## monoclinic ZrO2, Ta incorporated on the Zr sublattice complexed with Mg incorporated on the Zr sublattice, charge 0, spin 1/2, about C1 symmetry, nucleus: O with 1 Mg at 2.18 Å and 2 Zr at 2.20 to 2.26 Å, with the most spin
HSE06 hybrid DFT results
remark: this charge is never the stable one
¹⁷O HFC principal value Aii (lowest in magnitude): 83.3 MHz
¹⁷O principal hyperfine coupling constant (middle by magnitude): 84.0 MHz
principal component of A(¹⁷O) with the largest absolute value: -299 MHz
core-polarization contribution to the ¹⁷O isotropic hyperfine coupling constant: 109 MHz

## alpha-Al2O3 in R-3c, Se incorporated on the O sublattice, charge +1, spin 1/2, about C2 symmetry, nucleus: O with 4 Al at 1.83 to 2.11 Å, 2.77 Å from the atom with the most spin, mean of 2 alike
HSE06 hybrid DFT results
remark: this charge is never the stable one
¹⁷O HFC principal value Aii (lowest in magnitude): -3.12 MHz
¹⁷O principal hyperfine coupling constant (middle by magnitude): -3.30 MHz
principal component of A(¹⁷O) with the largest absolute value: -11.2 MHz
core-polarization contribution to the ¹⁷O isotropic hyperfine coupling constant: 1.79 MHz

## HfZrO4 in Pc, interstitial H complexed with Ga incorporated on the Hf sublattice, polar orthorhombic phase, Hf and Zr in alternate (001) planes, charge -1, spin 1/2, about C1 symmetry, nucleus: O with 1 Hf at 1.98 Å and 1 Zr at 2.04 Å, 2.47 Å from the atom with the most spin
HSE06 hybrid DFT results
remark: this charge is never the stable one
¹⁷O HFC principal value Aii (lowest in magnitude): -39.0 MHz
¹⁷O principal hyperfine coupling constant (middle by magnitude): -39.2 MHz
principal component of A(¹⁷O) with the largest absolute value: -55.4 MHz
core-polarization contribution to the ¹⁷O isotropic hyperfine coupling constant: 3.67 MHz

## MgO in Fm-3m, N on O's site next to a vacancy of Mg, charge +1, spin 1, about Cs symmetry, nucleus: O with 6 Mg at 2.09 to 2.18 Å, 2.81 Å from the atom with the most spin, mean of 2 alike
HSE06 hybrid DFT results
¹⁷O HFC principal value Aii (lowest in magnitude): 0.57 MHz
¹⁷O principal hyperfine coupling constant (middle by magnitude): 0.76 MHz
principal component of A(¹⁷O) with the largest absolute value: -4.55 MHz
core-polarization contribution to the ¹⁷O isotropic hyperfine coupling constant: 1.18 MHz